Mo3 Si2 V3 [R32] / HSE06 / density of states within about 0.2 eV of the Fermi level: 0.310 states/eV per atom